Computed values

Q: What does r2SCAN+rVV10 give for the reaction Si-CH3 + NH3 → Si-NH2 + CH4 of one molecule with one Si-CH3 bond in hydrogenated amorphous silicon carbonitride (SiCN:H) with 39% H (modelled as Si36N22C28H54) (at one 1.87 Å bond picked for a low transition state, with the attacked Si bonded to 2 N and 2 C, and the leaving C to 3 H and 1 Si at angles of 109°, 110° and 114° to the bond, before the molecule comes) (remark: the glass is a bond-switching model)?
A: The attacked-Si Bader charge is 2.90 e and the QTAIM charge of the leaving C atom is -0.70 e.

Q: What does r2SCAN+rVV10 give for the reaction Si-H + NH3 → Si-NH2 + H2 of one molecule with one Si-H bond in hydrogenated amorphous silicon carbide (a-SiC:H, 42 at.% H, Si$_{40}$C$_{44}$H$_{60}$ cell) (at one 1.49 Å bond picked for a low transition state, with the attacked Si bonded to 1 H and 3 C, and the leaving H to 1 Si, before the molecule comes) (remark: the glass is a bond-switching model)?
A: The attacked-Si Bader charge is 2.72 e and the QTAIM charge of the leaving H atom is -0.67 e.

Q: What does r2SCAN+rVV10 give for the reaction Si-O + HBr → Si-Br + H-O of one molecule with one Si-O bond in porous OSG (SiCOH) network of composition Si$_{27}$C$_{18}$O$_{45}$H$_{54}$ with three Si atoms for every two methyl groups (at the saddle point, single site chosen for low TS energy (bond length 1.64 Å, attacked Si bound to 3 O and 1 C, leaving O bound to 2 Si at 133° to the reacting bond)) (remark: the glass is a bond-switching model)?
A: The attacked-Si Bader charge is 3.01 e, the QTAIM charge of the leaving O atom is -1.56 e, the Bader charge of the bromine from the molecule is -0.68 e and the net Bader charge on the transferring H is 0.66 e.

Task: estimate the r2SCAN+rVV10 result for the reaction Si-O + HF → Si-F + H-O of one molecule with one Si-O bond in densified a-SiO$_2$ (molecule-free starting geometry, one bond chosen for a low-lying saddle point: length 1.65 Å, target Si attached to 4 O, departing O attached to 2 Si at 123° relative to the bond) (remark: the glass is a bond-switching model).
Answer: attacked-Si Bader charge 3.26 e and QTAIM charge of the leaving O atom -1.62 e